compound	case	method	remark	result
dried amorphous SiO2, with strained, exposed Si and 1.4 free OH per nm²	N atom (bonded to H and 2 C, and to Si of the surface) of intact adsorbed HNMe2, coverage 0.69 per nm²	PBEsol ΔSCF on r²SCAN+rVV10 geometries	not checked against measurements; one small patch, and a learned potential made the glass; the surface is metastable, as it has a lower form	core-level N 1s binding-energy shift (relative to N bonded to H and 2 C in gaseous HNMe2) 2.54 eV
β-Si3N4(0001) surface with 6.0 NH2 and 6.0 NH groups per nm²	N atom (in C2H9N2Si; bonded to 2 H and Si) of the adsorbed product of the step N-SiH(NMe2)2* + NH3 → N-SiH(NH2)(NMe2)* + HNMe2 (earlier: SiH(NMe2)3 binds at N-H and loses NMe2 as HNMe2), at a coverage of 0.67/nm²	PBEsol ΔSCF on r²SCAN+rVV10 geometries	not checked against measurements; the product may have lower forms	core-level N 1s binding-energy shift (relative to N bonded to 3 H in gaseous NH3) -2.78 eV